{"formula": "ZB InP", "case": "sodium at the indium position, charge -1, spin 1/2, about C3v symmetry, nucleus: In with 4 P at 2.55 to 2.56 Å, 4.52 Å from the atom with the most spin, mean of 3 alike", "xc": "DD-PBE0 on HSE06 geometries", "spin-up minus spin-down electron count in the atom's Voronoi cell [electrons]": -0.001}
{"formula": "bare Ta(110)", "case": "Cl atom (bonded to Hf, and to Ta of the surface; one of 2 alike) of intact adsorbed HfCl4, coverage 0.81 per nm²", "xc": "PBEsol ΔSCF on r2SCAN+rVV10 geometries", "remark": "its lab check passed, but had no case like this; partly dissociated, with a bond stretched by over 18%", "BE(Cl 2p3/2) relative to the Fermi edge with single-line experimental calibration [eV]": 199.36}
{"formula": "cyclo[CH2CH2CHCHCH2CHCHCH] on the Al/Cu-terminated η2-CuAl(001) surface (b < c < a setting)", "xc": "rev-vdW-DF2", "sum of net atomic Bader charges over the adsorbate [e]": -1.86, "ΔWF on adsorption, 1.23 nm² per adsorbate [eV]": -0.11, "highest harmonic vibrational frequency of the adsorbate [cm⁻¹]": 3012}
{"formula": "gas-phase protolytic ligand exchange between Ga(CH3)3 and (CH3)3CNH2 forming Ga((CH3)3CNH)(CH3)2 and CH4", "xc": "r2SCAN-D4//ωB97X-D3(BJ)", "enthalpy change of the reaction at 298 K [kJ mol⁻¹]": -69.3}
{"formula": "amorphous Ru80P20 with one added Na atom", "case": "geometry-optimized from the largest cavities, site average", "xc": "RPBE on r2SCAN geometries", "remark": "not checked against measurements; a learned potential made the glass; other atoms move most in some hops", "dissolution energy at the saddle point of the lowest-barrier hop, relative to bulk Na [eV]": 3.92}
{"formula": "the reaction MoCp(CO)2(NO)* → Mo(CO)2(NO)* + (Cp)* on Mo(321) precovered with 10.8 H per nm²", "case": "1.67 nm² cell", "xc": "r2SCAN+rVV10//rev-vdW-DF2", "remark": "the same calculation in rev-vdW-DF2 missed its lab check on clean surfaces' barriers; the barrier may be far too high, as the path may not begin at the reactant's lowest pose; only an estimate, as no saddle converged", "energy of the activated complex relative to the reactant in the gas phase [eV]": -2.50}
{"formula": "monoclinic ZrO2", "case": "antimony at the zirconium position, total magnetic moment 1 μB for q = 0 and 0 μB for q = -1", "xc": "DFT (r2SCAN)", "remark": "one charge is never the lowest (negative U); such energies were too low in their lab check", "vertical photoluminescence energy for electron capture at charge 0 [eV]": 0.91, "vertical optical ionization energy, electron to the conduction band, initial charge state -1 [eV]": 2.98}
{"formula": "α-cristobalite SiO2(101) with 4.9 single silanols per nm²", "case": "band of the O-H stretch of weakly hydrogen-bonded OH bonded to Si (the higher in wavenumber of 2 such; 2 modes per cell) at the reacting site before the step O-HfCl3* + O → O-HfOCl2* + Cl (earlier: HfCl4 binds at O-H and loses Cl as HCl), 1.6 nm² cell", "xc": "rev-vdW-DF2", "remark": "such values missed their lab check in r2SCAN+rVV10", "intensity-weighted mean harmonic frequency [cm⁻¹]": 3644}
{"formula": "amorphous In-Ga-Zn-O (In:Ga:Zn = 3:2:1)", "case": "In atom (bonded to 5 O; 3.91 Å from the defect) at an O vacancy holding one H (charge -1; as H on metal; the missing O was bonded to 1 In and 2 Ga; nearest metals Ga at 1.8 Å, In at 2.4 Å, Ga at 2.8 Å, In at 3.4 Å and Ga at 3.5 Å)", "xc": "DFT (r2SCAN)", "remark": "not checked against measurements; a learned potential made the glass; it may ionize in a larger cell; metals trap two of the electrons, and in HSE06 such forms are almost never as stable as charge +1; without the cell's charged background, about 0.2 eV higher per unit of positive charge; with the core hole its sign may differ", "initial-state In 1s binding energy relative to the average for indium in the defect-free film [eV]": 0.30, "initial-state In 1s core-level binding energy shift relative to the same atom in the defect-free structure [eV]": -0.29}
{"formula": "reaction Rh(EtCp)(chd)* → Rh(chd)* + (EtCp)* on Rh(111) precovered with 7.6 CO per nm²", "case": "1.57 nm² cell, chd: 1,3-cyclohexadiene", "xc": "harmonic transition-state theory on RPBE//rev-vdW-DF2", "remark": "a lower path may have been missed; DFT didn't follow the whole path; may be too fast, as any rise to the separated fragments isn't counted; the reactant is unbound in this method, so this means little", "log10 of the rate constant of the forward reaction in s⁻¹ at 200 °C": 5.5, "log10 of the rate constant of the forward reaction in s⁻¹ at 300 °C": 6.6, "log10 of the rate constant of the forward reaction in s⁻¹ at 400 °C": 7.4}
{"formula": "In-Zn-O in the amorphous phase (In:Zn at. ratio 2:1)", "case": "O atom (neighbours Zn at 2.07 Å (which has 4 O), In at 2.12 Å (4 O), In at 2.17 Å (6 O), In at 2.24 Å (6 O)), defect-free, melt-quenched sample 1, broadened by 1 eV, energy scale aligned to the experimental peak of ZnO", "xc": "r2SCAN with a full core hole", "remark": "not checked against measurements; a learned potential made the glass", "X-ray absorption cross-section σ at O K-edge peak 1 of 3 [Mb]": 0.95, "σ_abs at O K-edge peak 2 of 3 [Mb]": 0.93, "maximum cross-section of the 3rd of 3 peaks in the O K-edge absorption spectrum [Mb]": 0.35}
{"formula": "surface-hydroxylated (0001) α-Al2O3 (areal density of bridging OH = 15.3 nm⁻²)", "case": "adsorbed product of the step O-H* + O-WF5* → (O)2WF4* + HF (earlier: WF6 binds at O-H and loses F as HF), surface coverage 0.73 nm⁻²", "xc": "r2SCAN on r2SCAN+rVV10 geometries", "remark": "the product may have lower forms", "change in the vacuum energy level from the adsorbate-free to the adsorbate-covered surface [eV]": 1.23}
{"formula": "amorphous In-Ga-Zn oxide (In:Ga:Zn = 1:1:4)", "case": "O atom (bonded to 2 In and 2 Zn; 2.77 Å from the defect) at an O vacancy holding two H (charge 0; as two H on metals; the missing O was bonded to 2 In and 2 Zn; nearest metals In at 2.0 Å, Zn at 2.1 Å, Zn at 2.2 Å, In at 2.9 Å and Ga at 3.1 Å)", "xc": "DFT (r2SCAN)", "remark": "not checked against measurements; a learned potential made the glass; with the core hole its sign may differ", "initial-state O 1s binding energy relative to the average for oxygen in the defect-free film [eV]": -0.20, "initial-state O 1s core-level binding energy shift relative to the same atom in the defect-free structure [eV]": -0.32}
{"formula": "Ge(100)-(2×1), with one SH and one H on each dimer, and every SH on the same side of the row", "case": "etch step (*Ge)2(*GeH)Ge(SH) + HF(g) + H2O(g) → (*Ge)2GeF(SH) + *GeH2 + H2O(g) (HF breaking the Ge-Ge dimer bond, with H2O as the proton's relay), at a site where one Ge atom starts bonded to S at 2.26, Ge at 2.45, Ge at 2.46, Ge at 2.50 Å, 1.28 nm² cell", "xc": "r2SCAN+rVV10", "germanium-fluorine distance in the transition-state geometry, for the bond that forms [Å]": 1.91, "oxygen-hydrogen distance in the transition-state geometry, for the bond that forms [Å]": 1.04, "germanium-hydrogen distance in the transition-state geometry, for the bond that forms [Å]": 2.34, "fluorine-hydrogen distance in the transition-state geometry, for the bond that breaks [Å]": 1.42, "oxygen-hydrogen distance in the transition-state geometry, for the bond that breaks [Å]": 1.01, "Ge-Ge interatomic distance at the saddle point, a bond the reaction breaks [Å]": 3.37}
{"formula": "wurtzite GaN", "sg": "P63mc", "case": "Pt on Ga's site, charge +1, spin 1, about Cs symmetry", "xc": "PBEsol on HSE06 geometries", "remark": "the ground state is unsure", "total gallium spin population [electrons]": 0.11, "total nitrogen spin population [electrons]": 1.06, "total platinum spin population [electrons]": 0.83}
{"formula": "amorphous Si40O40N18C10H14 cell representing SiOCN with 11 at.% H", "case": "one Ne atom, at one cell's bottleneck, in a ring of 8 Si, 2 C, 1 N and 5 O atoms, centred 2.07 Å from the nearest atom of the undisturbed glass, closest contact Ne to H 2.28 Å", "xc": "r2SCAN+rVV10", "remark": "not checked against measurements; the glass is a bond-switching model", "activation energy of permeability (peak of the lowest-barrier path across the glass, gas-phase reference) [eV]": 0.35, "percolation barrier for diffusion through the glass, measured from the deepest site [eV]": 0.50, "zero-point contribution to the permeation barrier [eV]": 0.02}
{"formula": "Ni2Al3", "sg": "P-3m1", "case": "B trapped at a vacancy of Ni, B next to 8 Al and 3 Ni", "xc": "PBEsol on rescaled r2SCAN geometries", "remark": "not checked against measurements; the lowest interstitial has a host atom off its site, which may take a high barrier to reach; in the undisturbed crystal it would dissolve less, bind to vacancies more strongly and perhaps move faster", "interstitial B–vacancy binding energy without zero-point correction (positive = attractive) [eV]": 1.19, "trapping energy of interstitial boron at the vacancy (positive if trapping is favourable, including r2SCAN zero-point energy) [eV]": 1.19}
{"formula": "nitrogen vacancy near the Si3N4/Si(001) interface", "case": "distance from interface 1 into the amorphous Si3N4: 0.3 Å", "xc": "TASK", "remark": "one site in one model; the carrier is trapped on other atoms nearby; the defect moves or rebonds away from this site; the same calculation in HSE06 missed its lab check", "0/-1 CTL with respect to the VBM of Si [eV]": 0.38}
{"formula": "uncovered (0001) face of ruthenium", "case": "band of the in-plane vibration of H bonded to three Ru (the higher in wavenumber of 2 such; 6 modes per cell) at the reacting site after the step SiH2* → SiH* + H* (earlier: SiH4 dissociates at its bond to H, then the fragment gives H to the face), 1.0 nm² surface cell", "xc": "r2SCAN+rVV10", "remark": "such values missed their lab check in r2SCAN+rVV10; one H had left the Si atom beforehand, which the equation doesn't show; the product may have lower forms", "intensity-weighted mean harmonic frequency [cm⁻¹]": 829, "harmonic wavenumber ν̃ of the deuterated analogue (D instead of H) [cm⁻¹]": 587}
{"formula": "HfSi2", "sg": "#63", "case": "unsupported nanowire of diameter 0.58 nm with its axis along [001], made, modeled as a periodic Hf2Si4 cell of 6 atoms", "xc": "PBEsol on rescaled r2SCAN geometries", "Fermi-level DOS per atom [states/(eV atom)]": 0.750}
{"formula": "cubic ZnTe", "case": "antimony at the zinc position, lowest-energy configuration for each charge state", "xc": "hybrid DFT (HSE06)", "remark": "not checked against measurements", "ΔEf (q = +1, EF = E_VBM) at a hydrostatic volume change ΔV/V0 = -1.5% [meV]": 130, "ΔEf (q = +1, EF = E_VBM) at a hydrostatic volume change ΔV/V0 = +1.5% [meV]": -125, "change in defect formation energy at -2% biaxial strain in the (001) plane, most favorable orientation, charge state +1, Fermi level at the VBM [meV]": 211, "change in defect formation energy at +2% biaxial strain in the (001) plane, most favorable orientation, charge state +1, Fermi level at the VBM [meV]": -65, "ΔE_form (-1% strain, uniaxial stress ∥ [110], q = +1, EF at VBM, most stable orientation) [meV]": 82, "ΔE_form (+1% strain, uniaxial stress ∥ [110], q = +1, EF at VBM, most stable orientation) [meV]": -20}
{"formula": "ZrSiO4", "sg": "I41/amd", "case": "Y on Zr's site, charge +1, spin 1, about C1 symmetry, nucleus: Zr with 8 O at 2.06 to 2.31 Å, 7.08 Å from the atom with the most spin", "xc": "DD-PBE0 on HSE06 geometries", "remark": "the isotropic part is numerically unsure by about 3 MHz; the isotropic part lacks core polarization", "isotropic ⁹¹Zr HFCC [MHz]": 5.43}
{"formula": "amorphous In-Ga-Zn-O (In:Ga:Zn = 3:1:2)", "case": "In atom (with a share of the trapped electrons; neighbours O at 2.17, 2.26, 2.30 and 2.36 Å; nearest metal Zn at 2.75 Å; 2.96 Å from the defect) at interstitial H (charge -1; as a hydroxyl; nearest metals In at 2.5 Å, In at 2.6 Å, Zn at 2.6 Å, Zn at 2.7 Å and Zn at 2.7 Å)", "xc": "r2SCAN ΔSCF", "remark": "not checked against measurements; a learned potential made the glass; metals trap two of the electrons, and in HSE06 such forms are almost never as stable as charge +1; includes a lasting rearrangement of the glass; without the cell's charged background, about 0.2 eV higher per unit of positive charge", "EB(In 3d) − ⟨EB(In 3d, defect-free film)⟩ [eV]": -0.32}
{"formula": "a 2-atom Fe cluster on Si(111), with one H on each top Si atom", "case": "lowest form found, including any reaction with the surface", "xc": "rev-vdW-DF2", "remark": "the same calculation in r2SCAN+rVV10 missed its lab check; an atom lies within the surface; the lowest form lies wholly beneath the top layer; it reacts with the surface, and a lower structure may well be missing", "energy gain per atom on clustering of isolated adatoms (positive if clustering is favorable) [eV]": 0.10, "E_form per atom (vs. bulk metal) [eV]": 1.60, "mean adsorption energy per atom relative to free atoms (positive = exothermic) [eV]": 3.43}
{"formula": "the reaction Al(EtCp)(CH3)* → Al(CH3)* + (EtCp)* on Al-terminated NiAl(100)", "xc": "harmonic transition-state theory on RPBE//rev-vdW-DF2", "remark": "an adsorbate's ring lies on the surface, and has nearly left its metal", "log10 of the rate constant of the forward reaction in s⁻¹ at 200 °C": 10.5, "log10 of the rate constant of the forward reaction in s⁻¹ at 300 °C": 11.1, "log10 of the rate constant of the forward reaction in s⁻¹ at 400 °C": 11.5}
{"formula": "oxygen vacancy near the Al2O3/Ge(001) interface", "case": "6.0 Å into the amorphous Al2O3 from interface 1, the upper (001) face of Ge against Al2O3, at a site bonded to 3 Al, Fermi level at the VBM of Ge, against O2 molecules", "xc": "HISS", "remark": "one site in one model; includes a wider rearrangement of the stack; not converged with the cell's size; a lower structure may be missing; not checked against measurements", "formation energy (q = +2) [eV]": 1.39}
{"formula": "HCOOH adsorbed on fluorinated anatase TiO2(101), with 5.2 terminal F and 5.2 bridging F per nm²", "case": "coverage 0.86 per nm², intact", "xc": "rev-vdW-DF2//r2SCAN+rVV10", "remark": "not checked against measurements", "adsorption energy, defined as E(adsorbate/surface) − E(surface) − E(free adsorbate) [eV]": -0.37}
{"formula": "amorphous In-Zn oxide (In:Zn = 1:1)", "case": "Zn atom (bonded to 4 O; to 5 O without the defect; 2.15 Å from the defect) at an O vacancy with one H 2.3 Å away (charge -1; as H on metal; the missing O was bonded to 1 In and 3 Zn; the metals nearest to the vacant site are In at 1.9 Å, Zn at 2.0 Å, Zn at 2.2 Å, Zn at 2.2 Å and In at 3.0 Å)", "xc": "DFT (r2SCAN)", "remark": "not checked against measurements; a learned potential made the glass; it may ionize in a larger cell; metals trap two of the electrons, and in HSE06 such forms are almost never as stable as charge +1; without the cell's charged background, about 0.2 eV higher per unit of positive charge; with the core hole its sign may differ", "initial-state Zn 1s binding energy relative to the average for zinc in the defect-free film [eV]": 0.27, "initial-state Zn 1s core-level binding energy shift relative to the same atom in the defect-free structure [eV]": 0.47}
{"formula": "amorphous In-Ga-Zn-O (In:Ga:Zn = 2:3:1)", "case": "Ga atom (bonded to 4 O at 1.79 to 1.99 Å), non-defective cell, melt-quench realization 6", "xc": "r2SCAN with semicore states", "remark": "such values missed their lab check; a learned potential made the glass; the sign means little, as η is near 1", "NQCC C_Q for Ga-71 [MHz]": -21.3}
{"formula": "SiHCl3 on the bare MgO(100) surface", "case": "intact molecule, surface coverage 0.71 nm^-2", "xc": "r2SCAN+rVV10", "remark": "a bond of the surface opens", "shortest bond length between an Cl atom of the adsorbate and an Mg atom of the surface [Å]": 2.49, "shortest bond length between an Si atom of the adsorbate and an O atom of the surface [Å]": 1.66, "largest change in Si–Cl bond distance upon adsorption [Å]": 0.260, "largest change in Si–H bond distance upon adsorption [Å]": 0.004}
{"formula": "gaseous MgFCl", "case": "name: chlorofluoromagnesium", "xc": "binary-encounter-Bethe (BEB) theory on G0W0 levels//ωB97X-D3(BJ)", "remark": "this method missed its lab check", "maximum total EI cross section [Å²]": 6.99}
{"formula": "HfZrO4", "sg": "P21", "case": "Pd on Zr's site, an ordered alloy, in the growth that favours it most, with chemical potentials relative to the elements of -0.08 eV for Pd and -9.04 eV for Zr", "xc": "r2SCAN with HSE06 band edges", "remark": "not checked against measurements", "formation energy in the -3 charge state with the Fermi level at the valence band maximum [eV]": 10.79, "formation energy in the -4 charge state with the Fermi level at the valence band maximum [eV]": 14.96, "formation energy with the Fermi level at midgap [eV]": 1.28}